Calculated properties

[G0W0@ωB97X-D3(BJ)//ωB97X-D3(BJ)] gaseous WF5(NEtMe), name: (ethylmethylamido)pentafluorotungsten (remark: not checked against measurements): IE of occupied level 25, numbered from the top with degenerate levels merged = 35.9 eV, IE of occupied level 26, numbered from the top with degenerate levels merged = 36.8 eV
[G0W0@ωB97X-D3(BJ)//ωB97X-D3(BJ)] gaseous IrFCl2, name: dichlorofluoroiridium (remark: not checked against measurements): IE of occupied level 25, numbered from the top with degenerate levels merged = 36.3 eV
[G0W0@ωB97X-D3(BJ)//ωB97X-D3(BJ)] gaseous CoCl2(NMe3), name: dichloro(trimethylamine)cobalt (remark: not checked against measurements): IE of occupied level 25, numbered from the top with degenerate levels merged = 17.7 eV, IE of occupied level 26, numbered from the top with degenerate levels merged = 17.8 eV, IE of occupied level 27, numbered from the top with degenerate levels merged = 21.1 eV, IE of occupied level 28, numbered from the top with degenerate levels merged = 23.6 eV, IE of occupied level 29, numbered from the top with degenerate levels merged = 23.7 eV, IE of occupied level 30, numbered from the top with degenerate levels merged = 24.1 eV
[G0W0@ωB97X-D3(BJ)//ωB97X-D3(BJ)] gaseous Ru(C6H6)(C4H6), name: (benzene)(butadiene)ruthenium (remark: not checked against measurements): IE of occupied level 25, numbered from the top with degenerate levels merged = 26.9 eV
[G0W0@ωB97X-D3(BJ)//ωB97X-D3(BJ)] gaseous GaMe(Me-amd), name: (N,N'-dimethylacetamidinato)(methyl)gallium (remark: not checked against measurements): IE of occupied level 25, numbered from the top with degenerate levels merged = 24.8 eV, IE of occupied level 26, numbered from the top with degenerate levels merged = 26.6 eV, IE of occupied level 27, numbered from the top with degenerate levels merged = 29.3 eV
[G0W0@ωB97X-D3(BJ)//ωB97X-D3(BJ)] gaseous MoCl4(OtBu), name: (tert-butoxo)tetrachloromolybdenum (remark: not checked against measurements): IE of occupied level 25, numbered from the top with degenerate levels merged = 26.3 eV, IE of occupied level 26, numbered from the top with degenerate levels merged = 31.9 eV
[G0W0@ωB97X-D3(BJ)//ωB97X-D3(BJ)] gaseous In(C5Me5)Me, name: methyl(pentamethylcyclopentadienyl)indium (remark: not checked against measurements): IE of occupied level 25, numbered from the top with degenerate levels merged = 26.5 eV
[G0W0@ωB97X-D3(BJ)//ωB97X-D3(BJ)] gaseous Cu(nacnac)(C2H4), name: (N,N'-dimethyl-2,4-pentanediiminato)(ethylene)copper (remark: not checked against measurements): IE of occupied level 25, numbered from the top with degenerate levels merged = 18.0 eV, IE of occupied level 26, numbered from the top with degenerate levels merged = 19.6 eV, IE of occupied level 27, numbered from the top with degenerate levels merged = 20.8 eV, IE of occupied level 28, numbered from the top with degenerate levels merged = 21.8 eV, IE of occupied level 29, numbered from the top with degenerate levels merged = 22.3 eV, IE of occupied level 30, numbered from the top with degenerate levels merged = 23.3 eV